{"compound": "Zn2Mn3O8", "space_group": "P63mc", "method": "r2SCAN+U", "average Zn Bader charge [e]": 1.40, "average Mn Bader charge [e]": 2.00, "average O Bader charge [e]": -1.10}
{"compound": "MgNi2O4", "space_group": "I41/amd", "method": "r2SCAN+U shifted to the HSE06 gap", "long-wavelength refractive index": 2.39, "ion-clamped dielectric constant": 5.71, "index of refraction at 589 nm": 2.81, "zero-frequency electronic birefringence Δn(0)": 0.292, "birefringence value (Δn) at λ = 589 nm": 0.051, "direct absorption onset at α = 1 μm⁻¹ [eV]": 2.20}
{"compound": "Pr2SiO4Te", "space_group": "Pbcm", "method": "r²SCAN", "remark": "4f levels left out", "computed band-gap energy [eV]": 2.48}
{"compound": "ScCoSn4", "space_group": "I4/mcm", "method": "r²SCAN", "occupation n_3d per Sc atom": 1.9, "occupied Sc 3d band centre relative to EF [eV]": -1.98, "occupation n_3d per Co atom": 8.0, "occupied Co 3d band centre relative to EF [eV]": -1.76, "occupation n_5s per Sn atom": 1.5, "occupied Sn 5s band centre relative to EF [eV]": -7.28}
{"compound": "V4AuZnC2", "space_group": "P-6m2", "method": "r²SCAN", "shortest V–C bond length [angstrom]": 2.00, "shortest V–Zn bond length [angstrom]": 2.74, "shortest V–Au bond length [angstrom]": 2.82}
{"compound": "GdMo16O44", "space_group": "P1", "method": "r2SCAN+U", "stiffness coefficient c44 [GPa]": 20.6, "stiffness coefficient c55 [GPa]": 23.3, "stiffness coefficient c66 [GPa]": 32.8, "stiffness coefficient c14 [GPa]": 3.6, "stiffness coefficient c15 [GPa]": 2.0, "stiffness coefficient c16 [GPa]": 2.4}
{"compound": "DyCo3B2", "space_group": "P6/mmm", "method": "r²SCAN", "mean Co spin moment together with the spin it induces in its surroundings [Bohr magnetons]": 0.42}
{"compound": "BaSr2V2O8", "space_group": "R-3m", "method": "r²SCAN", "stiffness coefficient c11 [GPa]": 125, "stiffness coefficient c12 [GPa]": 53.3, "stiffness coefficient c13 [GPa]": 62.8, "stiffness coefficient c33 [GPa]": 198, "stiffness coefficient c44 [GPa]": 39.2, "stiffness coefficient c14 [GPa]": -5.4}